Simulation summary

the gas-phase dissociative electron attachment e⁻ + BH2Ph → BHPh + H⁻ was studied in PBE0-D3(BJ)//ωB97X-D3(BJ) (remark: not checked against measurements), where its reaction threshold energy from thermochemistry at 0 K equals 3.74 eV.
La_Hf–V_O pair at the 180° (010) DW in polar o-phase Hf0.5Zr0.5O2 (Pca2_1) (for a complex in the +1 charge state at (0, 0, 0) and (0.25, -0.25, 0.25) of the nonpolar parent cell, one per 53 Å² of wall, 3-fold oxygen site, cation layers alternating along c, tetragonal distortion inverted, polar layers in registry, Pbca-like wall advancing as O moves through the cation plane) was studied in r²SCAN on r²SCAN+rVV10 geometries (remark: not checked against measurements; the defect's form is only metastable; uncorrected for its images' field, which can attract the wall), where its ΔE‡ of the domain-wall step through the defect, easier direction equals 0.718 eV, its energy barrier for the domain wall to step through the defect in the harder direction equals 0.906 eV, its maximum cumulative energy rise as the domain wall passes the defect, easier direction equals 0.950 eV and its ΔE_barrier for the DW to pass the defect, overall, harder direction equals 1.019 eV.
Within ωB97M-V//ωB97X-D3(BJ), the gas-phase dissociative electron attachment e⁻ + SeEtCl → SeCl⁻ + C2H5 (remark: not checked against measurements) is found to have a reaction threshold energy from thermochemistry at 0 K of 0.17 eV.
Within r²SCAN with semicore states, an In atom (bonded to 5 O at 2.06 to 2.53 Å) in amorphous In-Ga-Zn-O (In:Ga:Zn = 1:1:4) (sample 4, generated by quenching, no defect introduced) (remark: such values missed their lab check, which had only other elements; a learned potential made the glass) is found to have a ¹¹⁵In NQCC (C_Q) of 233 MHz.
Within RPBE//rev-vdW-DF2, the reaction Co(acac)3(g) + 2 SiCl4(g) + 5/2 H2(g) → CoSi2(s) + 2 CH2CO(g) + 7/2 C2H4(g) + 4 CO(g) + 8 HCl(g) (acac: acetylacetonate) (remark: this method missed its lab check, putting depositions too far uphill) is found to have a ZPE-uncorrected reaction energy (electronic energies only) of 12.36 eV, a Gibbs reaction energy at 200 °C, all gases at 1 bar each of 2.04 eV, a Gibbs reaction energy at 300 °C, all gases at 1 bar each of 0.12 eV and a Gibbs reaction energy at 400 °C, all gases at 1 bar each of -1.79 eV.
Within r²SCAN ΔSCF, an O monovacancy in MgO (magnesia) (charge +2, atom: Mg with 5 O at 1.95 to 2.07 Å, 2.3 Å from the defect) (remark: such values missed their lab check, which had only other elements; the frozen core may make Mg's shifts 10 to 20% too large) is found to have a Mg 2p core-level binding energy shift from the defect-free crystal of 1.02 eV, an initial-state Mg 2p binding-energy shift with respect to the pristine crystal of 1.05 eV and a final-state contribution to the Mg 2p core-level shift relative to the perfect crystal of -0.03 eV.
A Si atom (in SiH3; bonded to 3 H, and to O of the surface) of the adsorbed product of the step O-H* + SiH3(NiPr2) → O-SiH3* + HNiPr2 on InGaZnO4 (amorphous, 6.9 surface OH per nm²) (0.86 nm⁻² coverage) was studied in r²SCAN ΔSCF on r²SCAN+rVV10 geometries (remark: its lab check passed, but had no case like this; one small patch, and a learned potential made the glass; the surface is metastable, as it has a lower form; the product may have lower forms), where its Si 2p3/2 BE (vs. E_vac of the adsorbate-free surface, one-point calibration to experiment) equals 106.03 eV.
An O atom (bonded to 3 Ga at 1.82 to 1.85 Å) in Ga2O3 with an amorphous structure (sample 1, generated by quenching, no defect introduced) was studied in r²SCAN with semicore states (remark: such values missed their lab check; a learned potential made the glass), where its oxygen-17 quadrupolar coupling C_Q equals 6.05 MHz.
a W(110)/a-SiO2/W(110) stack with 1.8 additional O atoms per nm² (interface (1)) was studied in DFT-r2SCAN (remark: one small model of the interface; the same calculation in HSE06 failed its lab check on electron barriers), where its hole barrier height from the Fermi level to the oxide VBM equals 3.85 eV.
Within optB88-vdW//rev-vdW-DF2, the decomposition of adsorbed BHN(C(CH3)(NCH(CH3)2))(CH(CH3)2) to adsorbed N,N'-diisopropylacetamidinate and adsorbed BH on Cu(111) (iPr-amd: N,N'-diisopropylacetamidinate) (remark: not checked against measurements) is found to have a ΔE of reaction with adsorbates at infinite separation of 1.00 eV.
Within DFT-HSE06, a Ge dangling bond (backed by two Si and one Ge) near the interface of SiO2 on relaxed Si0.5Ge0.5(001) (0.9 Å into the Si0.5Ge0.5 from interface 1) (remark: one site in one model; one charge is only metastable; this method failed its lab check on Si and SiC) is found to have an ET,vert(+1→0) − EV(Si0.5Ge0.5) of -0.05 eV, an energy gained by relaxing the defect in charge state 0 from the geometry of charge state +1 of 0.36 eV and a configuration-coordinate difference ΔQ between the +1 and 0 charge states of 3.5 amu^½ Å.
Within r²SCAN+rVV10, lanthanum and cerium co-doped monoclinic Hf0.5Zr0.5O2 (P21/c) on 6.25% and 3.12% of cation sites respectively, with 1.56% of O sites vacant for charge compensation (cell and ions relaxed to zero stress, single Zr15Hf14La2CeO63 SQS cell) is found to have a mean Bader net atomic charge on lanthanum of 2.14 e, a mean Bader net atomic charge on hafnium of 2.72 e, a mean Bader net atomic charge on zirconium of 2.68 e, a mean Bader net atomic charge on cerium of 2.39 e and a mean Bader net atomic charge on oxygen of -1.35 e.
Within ωB97M-V//ωB97X-D3(BJ), gaseous InMe(SMe) (name: (methanethiolato)(methyl)indium) is found to have an In 5p contribution to the hole orbital after ionisation without geometry relaxation of 31 %, an In 5s contribution to the hole orbital after ionisation without geometry relaxation of 28 %, a S 3p contribution to the hole orbital after ionisation without geometry relaxation of 17 %, a C 2p contribution to the hole orbital after ionisation without geometry relaxation of 12 %, a fraction of the vertically ionized orbital outside the occupied free-atom shells of 7 % and an RMS radius of the orbital vacated by vertical ionization of 2.1 Å.
Within r²SCAN+rVV10, the band of the bend of NH bonded to Al and Hf (the higher in wavenumber of 2 such; one mode per cell) at the reacting site after the step N-H* + Hf(NEtMe)4 → N-Hf(NEtMe)3* + HNEtMe on AlN(10-10) surface with each top-layer Al capped by one NH2 and each top-layer N by one H (0.9 nm² surface cell) (remark: noisy force constants; the product may have lower forms) is found to have a harmonic vibrational frequency of 960 1/cm.
The reaction H2 → H* + H* (with one H going to the surface's O) on Mo(110) with a (2×1) overlayer of 0.5 ML O in threefold hollow sites (surface cell area 1.12 nm²) was studied in r²SCAN+rVV10 (remark: not checked against measurements), where its ΔEr for forming the adsorbed products from the non-interacting reactants equals -0.32 eV.
Within r²SCAN+rVV10, the reaction PH3(g) → PH2* + H* (dissociative adsorption) at two neighbouring rebonded atoms at a step's foot (bare Ge and bare Ge) on otherwise hydrogen-terminated Si(001) 2x1 surface with rebonded SB-type steps (4.73 nm² supercell) is found to have a ΔE_ZPE of the intrinsic activation barrier (adsorbed state → TS) of -0.11 eV, a zero-point vibrational energy (ZPVE) correction to the TS energy, relative to the separated reactants of -0.03 eV, a ΔZPE_ads before reaction of 0.08 eV and a ZPE correction to the reaction energy, separated reactants → product of 0.04 eV.
Within RPBE-D3//r²SCAN+rVV10, HNMe2 adsorbed on bare monoclinic ZrO2(-111) (coverage 0.75 per nm², intact) is found to have an E_ads (negative for stable adsorption) of -1.39 eV.
Within DFT-r2SCAN, a Zn atom (bonded to 4 O; 3.93 Å from the defect) at an O vacancy holding two H (charge 0; as two H on metals; the missing O was bonded to 1 In and 3 Zn; nearest metals Zn at 2.0 Å, Zn at 2.1 Å, In at 2.4 Å, Zn at 2.6 Å and Zn at 2.6 Å) in In-Zn-O in the amorphous phase (In:Zn at. ratio 1:5) (remark: such values missed their lab check; a learned potential made the glass; the sign means little, as η is near 1) is found to have a ⁶⁷Zn quadrupole coupling constant (C_Q) of 14.6 MHz and a quadrupolar asymmetry of 0.90.
Within B3LYP-D4/C-PCM, the first intermediate in the aqueous cleavage of the B-O bond of B(OH)2-OSi(OH)3 (a cluster model of borosilicate glass) by water (helped by H3PO4) (3 further explicit waters, etchant at 1 mol/L, associative path; at this point: adduct) is found to have a r(B–O_leaving) of 1.466 Å.
Within DFT-r2SCAN, B on Si's site next to interstitial C in 4H-SiC (space group P63mc) (4H polytype, charge -1, Cs symmetry, local vibrational mode: the 2nd highest of 3) is found to have a harmonic vibrational frequency shift on substituting ¹⁰B for the defect's ¹¹B of 25.2 1/cm and a harmonic wavenumber shift on replacing ¹²C with ¹³C at a neighboring site 1.57 Å from the defect B atom of -12.8 1/cm.
the hydrolytic cleavage of the Si-O bond in aqueous Si(CH3)2F-OSiH3 (a cluster representing a low-k OSG dielectric) (associative pathway in pure water, 3 extra explicit H2O) was studied in ωB97M-V/SMD//B3LYP-D4 (remark: this method missed its lab check; a lower path may exist), where its Gibbs free energy barrier at 25 °C (largest rise from the reactants or any preceding minimum) equals 107.2 kJ mol⁻¹ and its decadic logarithm of the Eyring–Polanyi rate per bond in s⁻¹ at 25 °C in neat water equals -6.0.
substitutional hydrogen on an oxygen site, H_O, in amorphous indium gallium zinc oxide (In:Ga:Zn = 1:1:2) (mean across 3 sites, each next to 1 In and 2 Zn, Fermi level at the bottom of the conduction band, with respect to ½O2 and ½H2) was studied in DFT-HSE06 (remark: a learned potential made the glass; not checked against measurements), where its formation energy of the defect in the +1 charge state equals 2.81 eV.
a vacant Ni site on the Ni/Si-terminated (010) facet of NiSi (structure type MnP) (surface reconstruction not considered) was studied in DFT-r2SCAN (remark: this method missed its lab check on pure metals' adatoms; its lowest form is Si vacancy plus Ni vacancy plus Si on Ni's site plus Ni adatom; a lower path may exist; a lower form of the defect may exist; this ideal face wouldn't be stable in equilibrium), where its migration barrier along [100] equals 0.68 eV, its Arrhenius activation energy for diffusion (formation + migration) in direction [100], stoichiometric material at 300 °C equals 0.86 eV and its Em along [100] (from the lowest metastable state on the path) equals 0.48 eV.
Within PBE0-D3(BJ)//ωB97X-D3(BJ), gas-phase AuI homolysis to Au and I (remark: not checked against measurements; includes a large, rough spin-orbit shift) is found to have a bond dissociation energy (BDE) at 0 K of 2.34 eV.